Computed values

[LDA] cubic K4HI3 [#221] (remark: doubtful: the cell and its end members may not have kept one structure): energy of mixing from KI and KH in the Fm-3m structure = 79.19 meV/atom
[GGA-PBEsol] hexagonal Nb2MoCN2 [#187]: density = 8.425 g/cm³, mean distance to the nearest neighbour = 2.185 Å, lattice constant a = 2.932 Å, lattice constant c = 8.521 Å, mean distance from the Mo site to its 6 nearest neighbours = 2.159 Å